First-principles data

double perovskite lanthanum cobalt manganese oxide in P2₁/c, #14 / r2SCAN+U / formation energy from the elements: -2.85 eV per atom
tetragonal Y₂NiIr₄Ga₃ in P-4m2, #115 / r²SCAN / V/N: 17.4 Å³/atom
tetragonal Ti₃RhGa₂ in P4/mmm, #123 / r²SCAN / fractional change in magnetic moment per fractional change in volume: 3.30 / bulk modulus −V(∂P/∂V): 141 GPa
cubic MnRhIrGa in F-43m, #216 / r2SCAN+SOC / magneto-crystalline anisotropy energy density K_MCA: 6.53 MJ/m³ / magnetocrystalline anisotropy (MCA): 2.2 meV per magnetic atom
hexagonal PrMgGa in P-62m, #189 / r²SCAN / real part of the dielectric function at 633 nm: -2.9 / ε″(633 nm): 28
hexagonal YNi₂Si in P6₃/mmc, #194 / r²SCAN / ρλ product along the least favorable axis: 16.7 ×10⁻¹⁶ Ω m²
tetragonal Pd₁₂Ag₃Al in P4/mmm, #123 / r²SCAN / zz component of the Al electric-field-gradient tensor in its principal axis system: -0.48 ×10²¹ V/m² / Al-site field-gradient asymmetry parameter: 0.00 / magnitude of the Al quadrupole coupling constant: 1.69 MHz / maximum aluminum nuclear quadrupole resonance (NQR) frequency: 0.507 MHz
Sr2Pd4InAs3 in P-4m2 / r²SCAN / real part of the dielectric function at 633 nm: -6.7 / ε″(633 nm): 10